DFT results

## ceria (ceric oxide) (Fm3̄m, #225), neutral native oxygen interstitial (Oᵢ), supercell size: 24 atoms
PBE results
displacement d_max of the most displaced host atom: 0.184 Å

## Al2 B1 Ga1 N4 (Aem2, #39), neutral native nitrogen interstitial (Nᵢ), supercell size: 32 atoms
PBE results
displacement d_max of the most displaced host atom: 0.644 Å

## Cd4 S3 Se3 Zn2 (P3m1, #156), neutral native zinc interstitial (Znᵢ), supercell size: 36 atoms
PBE results
displacement d_max of the most displaced host atom: 0.106 Å

## C1 Hf1 N1 Zr1 (R3m, #160), neutral helium in an interstitial position (Heᵢ), supercell size: 28 atoms
r2SCAN results
displacement d_max of the most displaced host atom: 0.093 Å

## Ge1 N8 Si2 Sn3 (Pm, #6), neutral missing nitrogen atom (v_N) (site 6 of 8), supercell size: 28 atoms
PBEsol results
displacement d_max of the most displaced host atom: 0.786 Å

## Li2 O6 Sn1 W1 (R3, #146), neutral native lithium interstitial (Liᵢ), supercell size: 40 atoms
PBEsol results
displacement d_max of the most displaced host atom: 0.521 Å

## Ge1 O8 Zr3 (I4̄2m, #121), neutral missing oxygen atom (v_O) (4-fold site), supercell size: 24 atoms
PBEsol results
displacement d_max of the most displaced host atom: 0.306 Å

## α-cristobalite germanium(IV) oxide, neutral native oxygen interstitial (Oᵢ), supercell size: 24 atoms
PBEsol results
displacement d_max of the most displaced host atom: 0.626 Å

## zinc-blende gallium(III) antimonide, neutral lithium in an interstitial position (Liᵢ), supercell size: 32 atoms
PBE results
displacement d_max of the most displaced host atom: 0.085 Å

## YNbSi4 (Amm2), neutral Nb interstitial, 30-atom cell
PBE results
displacement d_max of the most displaced host atom: 0.288 Å

## LiIO3 (P3), neutral F interstitial, 30-atom cell
r2SCAN results
displacement d_max of the most displaced host atom: 1.567 Å

## Ru (Fm-3m), neutral Ru interstitial, 27-atom cell
LDA results
displacement d_max of the most displaced host atom: 1.040 Å

## ordered AlP₀.₅As₀.₅ (P4̄m2, #115), neutral lithium in an interstitial position (Liᵢ), supercell size: 64 atoms
PBEsol results
displacement d_max of the most displaced host atom: 0.155 Å

## Al1 Ga2 P3 (Cm, #8), neutral lithium in an interstitial position (Liᵢ), supercell size: 30 atoms
r2SCAN results
displacement d_max of the most displaced host atom: 0.069 Å

## Al1 C1 S1 Sc1 (Pmm2, #25), neutral missing scandium atom (v_Sc), supercell size: 32 atoms
PBE results
displacement d_max of the most displaced host atom: 0.428 Å

## C1 S1 Sc2 (R3m, #160), neutral missing scandium atom (v_Sc) (13-fold site), supercell size: 28 atoms
PBEsol results
displacement d_max of the most displaced host atom: 0.488 Å

## Al2 Ga1 In3 N6 (P3m1, #156), neutral fluorine in an interstitial position (Fᵢ), supercell size: 36 atoms
PBEsol results
displacement d_max of the most displaced host atom: 1.104 Å

## Cd1 La2 Pd2 (P4/mbm, #127), neutral native palladium interstitial (Pdᵢ), supercell size: 30 atoms
PBEsol results
displacement d_max of the most displaced host atom: 0.567 Å

## Zr2CN (P4/mmm), neutral C interstitial, 32-atom cell
r2SCAN results
displacement d_max of the most displaced host atom: 0.312 Å

## ordered Mg₀.₇₅Cd₀.₂₅S (Pm3̄m, #221), neutral native sulfur interstitial (Sᵢ), supercell size: 32 atoms
PBE results
displacement d_max of the most displaced host atom: 0.979 Å

## Sc4InN5 (C2/m), neutral O interstitial, 30-atom cell
PBE results
displacement d_max of the most displaced host atom: 0.633 Å

## Mo1 Se3 Ta1 Te1 (P3m1, #156), neutral native selenium interstitial (Seᵢ), supercell size: 24 atoms
rVV10 results
remark: doubtful: the cells may differ in a second way, such as a distortion that only some of them made, so their differences needn't come from the stated change
displacement d_max of the most displaced host atom: 1.093 Å

## Cl7 Mn2 Rb3 (I4/mmm, #139), neutral native manganese interstitial (Mnᵢ), supercell size: 24 atoms
PBE results
displacement d_max of the most displaced host atom: 1.179 Å

## spinel ZnIn2O4 (Fd-3m), neutral F interstitial, 28-atom cell
PBEsol results
displacement d_max of the most displaced host atom: 0.110 Å

## L12 TiPd3 (Pm-3m), neutral O interstitial, 32-atom cell
PBEsol results
displacement d_max of the most displaced host atom: 0.243 Å

## rock-salt MgS (Fm-3m), neutral Mg interstitial, 54-atom cell
r2SCAN results
displacement d_max of the most displaced host atom: 0.432 Å

## B1 tantalum(IV) carbide, neutral hydrogen in an interstitial position (Hᵢ), supercell size: 32 atoms
r2SCAN results
displacement d_max of the most displaced host atom: 0.169 Å

## ScAlPAs (Pmn21), neutral P interstitial, 32-atom cell
PBEsol results
displacement d_max of the most displaced host atom: 0.665 Å

## Mo1 Se2 Te2 W1 (P3m1, #156), neutral native tungsten interstitial (Wᵢ), 24-atom supercell at +2.25% (0001) epitaxial strain
rev-vdW-DF2 results
displacement d_max of the most displaced host atom: 0.445 Å

## As1 Mg1 Na1 (P4/nmm, #129), neutral native arsenic interstitial (Asᵢ), 24-atom supercell at -2.4% (001) epitaxial strain
PBE results
displacement d_max of the most displaced host atom: 0.935 Å

## D019 WCo₃ (P6₃/mmc, #194), neutral boron in an interstitial position (Bᵢ), supercell size: 24 atoms
PBEsol results
displacement d_max of the most displaced host atom: 0.126 Å

## Cu3Au-type Pt₃Pb, neutral oxygen in an interstitial position (Oᵢ), supercell size: 32 atoms
PBEsol results
displacement d_max of the most displaced host atom: 0.334 Å